{"formula": "monoclinic MgZn2AsClI2", "sg": "Pm", "xc": "DFT-LDA", "remark": "doubtful: it includes the strain energy of another functional's geometry", "energy relative to the composition-weighted average of Zn3AsClI2 and Mg3AsClI2 in their Pm forms [meV per atom]": -39.74}